First-principles data

With transition-state theory on HSE06-D3(BJ)//r2SCAN+rVV10, we obtain for MoO2Cl2 adsorbed on a full inhibitor layer of pivalic acid (bound by tBuCOOH + OH* → C5H9O2* + H2O; 2.8 per nm²) on a-SiO2 with an OH site density of 4.1 sites/nm² (lateral cell area 1.45 nm², under 10 Pa of gas) (remark: not checked against measurements; one patch of a glass that a learned potential made; the slab has a lower form; with estimated vibrations) a log10 of the equilibrium fractional coverage of the molecular (non-dissociated) precursor state at 400 °C, ignoring its reactions of -8.4.
Calculations on tricarbonyl(trimethylenemethane)ruthenium adsorbed on a full inhibitor layer of pivalic acid (bound by tBuCOOH → C5H9O2* + ½ H2; 3.9 per nm²) on TiN(100) (clean surface) (lateral cell area 1.78 nm², under 10 Pa of gas) with transition-state theory on optB88-vdW//r2SCAN+rVV10 (remark: not checked against measurements; its electronic state is in doubt; the reference layer relaxed to a lower form; with estimated vibrations) yield a log10 of the equilibrium fractional coverage of the molecular (non-dissociated) precursor state at 250 °C, ignoring its reactions of -9.7.
Calculations on Mo(CO)6 adsorbed on a full inhibitor layer of acetylacetone (enol) (bound by Hacac → C5H7O2* + ½ H2; 2.7 per nm²), less one molecule per cell, on pristine W(110) (lateral cell area 1.48 nm², under 10 Pa of gas) with transition-state theory on r2SCAN+rVV10 (remark: not checked against measurements; the adsorbed molecule has taken so much charge that it has all but reacted; with estimated vibrations) yield a log10 of the equilibrium fractional coverage of the molecular (non-dissociated) precursor state at 250 °C, ignoring its reactions of 0.0.
Calculations on bis(cyclopentadienyl)ruthenium adsorbed on a full inhibitor layer of acetic acid (bound by AcOH → C2H3O2* + ½ H2; 7.6 per nm²), less one molecule per cell, on bare Ru(0001) (1.57 nm² cell, gas at 10 Pa) with transition-state theory on optB88-vdW//r2SCAN+rVV10 (remark: not checked against measurements; with estimated vibrations) yield a log10 of the equilibrium fractional coverage of the molecular (non-dissociated) precursor state at 250 °C, ignoring its reactions of -7.4.
Calculations on HfCl4 adsorbed on a full inhibitor layer of dichlorodimethylsilane (bound by SiMe2Cl2 + H* → SiC2H6Cl* + HCl; 2.6 per nm²) on non-crystalline Si3N4 with 4.3 surface NH2 and 4.3 surface NH per square nanometer (lateral cell area 1.16 nm², under 10 Pa of gas) with transition-state theory on r2SCAN+rVV10 (remark: not checked against measurements; one patch of a glass that a learned potential made; the slab has a lower form; with estimated vibrations) yield a log10 of the equilibrium fractional coverage of the molecular (non-dissociated) precursor state at 250 °C, ignoring its reactions of -8.7.
With transition-state theory on HSE06-D3(BJ)//r2SCAN+rVV10, we obtain for tricarbonyl(trimethylenemethane)ruthenium adsorbed on amorphous Al2O3 bearing 7.2 fluorine atoms per square nanometer (lateral cell area 1.11 nm², under 10 Pa of gas) (remark: not checked against measurements; one patch of a glass that a learned potential made; the slab has a lower form) a log10 of the equilibrium fractional coverage of the molecular (non-dissociated) precursor state at 250 °C, ignoring its reactions of -3.9.
With transition-state theory on HSE06-D3(BJ)//r2SCAN+rVV10, we obtain for ZrCl4 adsorbed on amorphous HfO2 with 6.7 OH per nm² (1.19 nm² cell, gas at 10 Pa) (remark: not checked against measurements; includes a surface proton's move; one patch of a glass that a learned potential made) a log10 of the equilibrium fractional coverage of the molecular (non-dissociated) precursor state at 250 °C, ignoring its reactions of 0.0.